First-principles data

[DFT (r2SCAN)] trigonal Sr2SeCl2 (P-3m1): bulk modulus K = 36 GPa